According to r²SCAN, NaFe2S3 (No. 11) has an atomic volume of 22.5 Å³/atom.

At the PBE level, LuCo2P (Cmcm) shows an atomic volume of 14.2 Å³/atom.